First-principles data

HSE06 (relaxed in HSE06) run on H interstitial in an amorphous In-La mixed oxide (In:La = 5:1 by moles of metal), mean over sites (remark: a learned potential made the glass; not checked against measurements; a larger cell would probably lower r2SCAN's barrier at some sites) finished: smallest single-jump barrier for metal-bonded H to form a hydroxyl group, charge state -1 = 1.17 eV
rev-vdW-DF2 run on Al(C2H5)3 adsorbed on Al-terminated θ-CuAl2(001) precovered with 2.2 Me-amd per nm², 1.83 nm² cell, Me-amd: N,N'-dimethylacetamidinate (remark: the surface itself rearranges; the layer has a lower arrangement that the search missed) finished: adsorbate net charge from Bader charge analysis = -0.28 e, adsorption-induced work function change = 0.45 eV, maximum harmonic vibrational wavenumber of the adsorbate = 2963 cm^-1
HSE06 run on 4H-silicon carbide, C-Ti pair (CSi–TiSi), 4H polytype, charge -1, spin 1/2, on the quasi-cubic site of Si and the quasi-cubic site of Si, about C1 symmetry, nucleus: C with 3 Si at 1.84 to 1.85 Å and 1 Ti at 2.10 Å, 2.1 Å from the atom with the most spin finished: ¹³C isotropic hyperfine parameter a_iso = -11.1 MHz, dipolar part of the ¹³C hyperfine interaction, (A∥ − A_iso)/2 = 0.77 MHz, Voronoi atomic spin population ρ = 0.005 electrons, s-projected spin magnetization within the atom's PAW sphere = -0.002 electrons, spin-up minus spin-down p occupation in the atom's PAW sphere = -0.008 electrons
PBE0-D3(BJ)//ωB97X-D3(BJ) run on gas-phase dissociative electron attachment e⁻ + TiCl3(dmae) → TiCl2(dmae)⁻ + Cl, dmae: 2-dimethylaminoethoxo (remark: not checked against measurements) finished: 0 K thermochemical threshold energy = 2.73 eV
r2SCAN ΔSCF on r2SCAN+rVV10 geometries run on hydroxylated monoclinic HfO2(-111), with 2.3 terminal OH and 2.3 bridging OH per nm², O atom (in Cl3HMoO; bonded to H and Mo, and to Hf of the surface) of the adsorbed product of the step O-MoCl4* + H2O → O-MoCl3(OH)* + HCl (earlier: MoCl5 binds at O-H and loses Cl as HCl), coverage 0.76 per nm² (remark: its lab check passed, but had no case like this; the product may have lower forms) finished: O 1s core ionization energy (relative to the vacuum level of the surface with no adsorbate, calibrated using one experimental peak) = 536.85 eV, O 1s CLS relative to the substrate component = 1.65 eV, initial-state component of the O 1s binding energy shift with respect to the substrate line = 0.72 eV, final-state term of ΔE_B(O 1s) relative to the substrate peak = 0.93 eV
r2SCAN+rVV10 run on amorphous SiO2 film surface carrying 4.1 fluorine atoms per nm², etch step (*O)2SiF2 + Cl(g) → (*O)SiClF2 + *O• (Cl• breaking the Si-O back bond, from the Si side; once the site has reacted with 1 HF), at a site where one Si atom starts bonded to F at 1.56, F at 1.57, O at 1.60, O at 1.60 Å, 1.45 nm² cell (remark: not checked against measurements; one patch of a glass that a learned potential made; one site of one small amorphous model; the surface is metastable, as it has a lower form; without the halogen atom's spin-orbit coupling) finished: E_ads of the reactant prior to reaction (more negative = stronger binding) = -0.37 eV
HSE06-D3(BJ)//r2SCAN+rVV10 with a ωB97M-V cluster correction run on slab of Si(110) whose top-layer atoms are each capped with one H, etch step (*Si)(*SiH)2Si• + Br2(g) → (*Si)(*SiH)2SiBr + Br(g) (the dangling bond taking Br from Br2), 1.25 nm² cell (remark: not checked against measurements; without the halogen atom's spin-orbit coupling) finished: reaction energy from separated reactants to separated products = -1.68 eV, reaction energy before product desorption (relative to isolated reactants) = -2.00 eV
optB88-vdW//rev-vdW-DF2 run on reaction Co(acac)3(g) + 2 SiH4(g) → CoSi2(s) + 9/2 C2H2(g) + 6 CO(g) + 10 H2(g), acac: acetylacetonate (remark: this method missed its lab check, putting depositions too far uphill) finished: ΔE_rxn (electronic) = 18.94 eV, Gibbs reaction energy at 200 °C, all gases at 1 bar each = 4.71 eV, Gibbs reaction energy at 300 °C, all gases at 1 bar each = 2.22 eV, Gibbs reaction energy at 400 °C, all gases at 1 bar each = -0.29 eV
rev-vdW-DF2 run on the reaction Sc(N(CH3)2)2* → Sc(CH3NCH2)(N(CH3)2)* + H* on Sc/Si-terminated ScSi(010) (axes c < a < b) (remark: this method missed its lab check; the barrier may be too low, as DFT didn't follow the whole path) finished: forward activation barrier from the adsorbed reactant = 0.54 eV
ωB97M-V//r2SCAN+rVV10 run on iPrOH adsorbed on chlorinated rutile TiO2(110), with 2.6 terminal Cl and 2.6 bridging Cl per nm², coverage 0.87 per nm², intact (remark: not checked against measurements; depends on the slab's thickness) finished: adsorption energy, negative when adsorption is favourable = -1.72 eV
r2SCAN on PBEsol geometries run on titanium trialuminide [#139], titanium atoms randomly occupying aluminum lattice sites, D022 structure, 12.0 per 100 lattice sites, or 16% of the Al sites, begun with parallel moments (remark: from only two cells; this functional tends to overestimate metals' moments; relaxed without spin) finished: g(E_F), electronic density of states per atom at the Fermi level = 0.56 states/(eV atom)
RPBE//r2SCAN+rVV10 run on rearranged fluorinated m-ZrO2(-111) with surface F, after 4.5 O/nm² are each replaced by 2 F, reaction O(surface) + 2 HF(g) → 2 F(surface) + H2O(g), 1.33 nm² cell (remark: not checked against measurements; a rebuilt layer, which a real surface needn't reach) finished: average ΔE of reaction over the coverage range from 3.0 per nm² to the present coverage = -0.86 eV
r2SCAN+rVV10 run on gallium and phosphorus co-doped Hf0.5Zr0.5O2, antipolar orthorhombic phase (Pbca), at 9.38% and 9.38% of cation sites, respectively, stress-free, one quasi-random Hf13Zr13Ga3P3O64 cell finished: CN_eff(Ga) = 5.0, mean Ga bond length = 1.969 Å, CN_eff(Hf) = 6.5, mean Hf bond length = 2.120 Å, CN_eff(Zr) = 6.4, mean Zr bond length = 2.132 Å
DLPNO-CCSD(T)/CBS//B3LYP-D4 plus ωB97M-V/SMD solvation run on reaction of the HF2⁻ anion with GeH2(SiH3)–SiH3 (model compound for SiGe) that cleaves the Ge–Si linkage in water, no further explicit waters, etchant at 1 mol/L, direct path with no adduct (remark: this method missed its lab check; the change with temperature is unreliable; with so few waters the barrier may be far off; ωB97M-V's barriers for Ge and SiGe are far above those from measured etch rates) finished: log₁₀(k_TST/s⁻¹) per bond (80 °C, [etchant] = 1 M) = -11.0
transition-state theory on r2SCAN+rVV10 run on InGaZnO4 (amorphous), one Ne atom, at one cell's bottleneck, in a ring of 2 Ga, 1 In, 2 Zn and 5 O atoms, centred 0.91 Å from the nearest atom of the undisturbed glass, closest contact Ne to Zn 2.15 Å (remark: not checked against measurements; a learned potential made the glass; bonds of the glass change; the top is approximate, as no saddle converged; uncertain by an order of magnitude or more; a real film may be far more permeable) finished: log10 of that cell's dilute-gas permeability in mol/(m s Pa) at 25 °C = -49.5, log10 of that cell's dilute-gas permeability in mol/(m s Pa) at 200 °C = -36.2, log10 of that cell's dilute-gas permeability in mol/(m s Pa) at 400 °C = -29.5
PBEsol on r2SCAN geometries run on Ru interstitial in a-TeO2, charge +3, Fermi level at mid-gap, mean over cells' lowest sites (remark: not checked against measurements; a learned potential made the glass) finished: solution energy with bulk ruthenium as the reference state = 1.71 eV, solution energy (atomic Ru reference) = -6.05 eV
r2SCAN run on O interstitial in an amorphous Ga-Zn mixed oxide (Ga:Zn = 2:1 by moles of metal), at a site where it rests at charge 0 as a peroxide ion, with O bonded to Ga at 1.96 Å, Zn at 2.02 Å, and O bonded to Zn at 1.98 Å, Ga at 1.98 Å (remark: a learned potential made the glass; not checked against measurements, and a related check on crystals missed; a single hole may be bound too weakly; one site in one model; includes a lasting rearrangement of the glass) finished: effective Hubbard correlation energy U of the defect = -0.32 eV
HSE06 on r2SCAN geometries run on 4H-SiC:Mn (P63mc, 1.56% of Si sites, [Mn] = 7.6×10²⁰ cm⁻³), periodic array of neutral dopants, site beside 4 C (quasi-cubic), at the undoped r2SCAN lattice, site symmetry 3m, no spin-orbit coupling (remark: not checked against measurements; another form is close in energy, and other methods may prefer it) finished: calculated E_g(doped) − E_g(undoped), taken between host-like band edges = 0.073 eV
r2SCAN run on amorphous InGaO_x (In/Ga = 1/5), O atom (bonded to 1 In and 2 Ga; 2.89 Å from the defect) at an O vacancy holding one H (charge -1; as H on metal; the missing O was bonded to 3 Ga; nearest metals Ga at 1.6 Å, Ga at 1.8 Å, Ga at 2.5 Å, Ga at 3.4 Å and Ga at 3.6 Å) (remark: such values missed their lab check; a learned potential made the glass; metals trap two of the electrons, and in HSE06 such forms are almost never as stable as charge +1) finished: ¹⁷O quadrupolar coupling constant C_Q = 5.39 MHz, asymmetry parameter η of the electric field gradient tensor = 0.35
r2SCAN run on amorphous GaZnO_x (Ga/Zn = 1/2), O atom (neighbours Ga at 1.82 Å (which has 4 O), Zn at 1.92 Å (4 O), Zn at 1.94 Å (4 O)), defect-free, quenched sample 3 (remark: not checked against measurements; a learned potential made the glass) finished: initial-state O 1s binding energy relative to the average for oxygen in the defect-free film = -0.63 eV
rev-vdW-DF2//r2SCAN+rVV10 run on clean AlSb(110), reaction Ga(C2H5)3(g) → Ga(C2H5)2* + C2H5* (dissociative adsorption; Ga(C2H5)2 goes to the Sb atom and C2H5 to the Al atom) at two bonded surface atoms (bare Al and bare Sb), 1.61 nm² cell (remark: not checked against measurements) finished: adsorption energy before reaction, E(adsorbed) − E(separated) = -1.01 eV, reaction energy relative to the separated reactants = -1.53 eV
LAK on r2SCAN geometries run on amorphous GaZnO_x (Ga/Zn = 1/1), O atom (bonded to 1 Ga and 2 Zn; 3.06 Å from the defect) at interstitial H (charge -1; as H on metal; nearest metals Zn at 1.7 Å, Zn at 1.7 Å, Zn at 3.2 Å, Ga at 3.3 Å and Ga at 3.3 Å) (remark: such values missed their lab check; a learned potential made the glass; usually not the lowest form at this charge) finished: ¹⁷O quadrupolar coupling constant C_Q = 4.58 MHz
r2SCAN run on amorphous InZnO_x (In/Zn = 1/1), In atom (bonded to 4 O; to 6 O without the defect; 1.88 Å from the defect) at an O vacancy with one H 2.2 Å away (charge -1; as H on metal; the missing O was bonded to 2 In and 1 Zn; the metals nearest to the vacant site are Zn at 1.7 Å, In at 1.7 Å, In at 1.9 Å, Zn at 3.1 Å and Zn at 3.5 Å) (remark: such values missed their lab check, which had only other elements; a learned potential made the glass; it may ionize in a larger cell; metals trap two of the electrons, and in HSE06 such forms are almost never as stable as charge +1) finished: QCC C_Q for In-115 = 239 MHz, asymmetry parameter η of the electric field gradient tensor = 0.43
r2SCAN run on amorphous Ga-Zn oxide (Ga:Zn = 1:5), O atom (bonded to 4 Zn at 1.93 to 2.03 Å), defect-free, quenched sample 3 (remark: such values missed their lab check; a learned potential made the glass) finished: ¹⁷O quadrupolar coupling constant C_Q = -1.97 MHz, asymmetry parameter η of the electric field gradient tensor = 0.49